Calculated properties

According to r2SCAN+rVV10, Ag₃Te₂Cl₂ (C2/m) has a N_4d(E_F) of Ag in states/(eV·Ag atom) of 0.15, a N_5s(E_F) of Te in states/(eV·Te atom) of 0.005, a N_5p(E_F) of Te in states/(eV·Te atom) of 0.61 and a N_3p(E_F) of Cl in states/(eV·Cl atom) of 0.16.